DFT results

Crystal; Symmetry; Theory; Electron density-of-states effective mass [m0]; Hole DOS mass [m0]; Mean hole effective mass mh* [m0]; Minimum interband spacing to the next-higher band over near-edge electron states [eV]; Smallest principal value of the conduction-band effective mass tensor [m0]; Largest principal value of the conduction-band effective mass tensor [m0]
B20 RuGe; P213; a calculation of effective masses (r2SCAN on HSE06's structure, without spin-orbit coupling); 18.08; 5.85; 2.01; 0.00; 1.89; 1.89